[PBEsol ΔSCF on r2SCAN+rVV10 geometries] hydroxylated monoclinic HfO2(-111), with 2.3 terminal OH, 2.3 bridging OH and 2.3 H2O per nm², surface Hf atom (bonded to 6 O, and to N of the adsorbate; 1.9 Å below the adsorbate-free surface's top heavy atom) beside intact adsorbed Hf(NEtMe)4, coverage 0.76 per nm² (remark: its lab check passed, but had no case like this; its calibration, in a metal, may not carry over; at best metastable, as a reacted form is lower; a bond of the surface opens; less sure for a transition metal in a compound): core-level Hf 4f7/2 binding energy (from the vacuum level of the adsorbate-free surface, calibrated to one measured line) = 20.58 eV
[HSE06 hybrid DFT] low quartz (silicon(IV) oxide), pair made of Ge substituting for Si and a vacancy on the O sublattice, spin-polarized, total moment 0 μB at charge state +2 and 1 μB at charge state +1 (remark: one charge is never the lowest (negative U); an unsure charge correction): mass-weighted displacement ΔQ between the charge states (+2/+1) = 6.73 amu^½ Å, largest displacement of an atom between the charge states (+2/+1) = 0.74 Å